First-principles data

PET-MAD-S 1.6 (machine-learned potential) predicts that CaGe<sub>6</sub>N<sub>8</sub> [#44] has a lowest optical phonon at the zone centre (negative if imaginary) of 52.05 cm⁻¹.
PBEsol gives Ca<sub>3</sub>MnO<sub>4</sub> [#12] (-0.5% equibiaxial strain in (010)) a longest distance from O to its first shell of neighbours of 2.392 Å and a strain normal to the (010) plane of 0.355 %.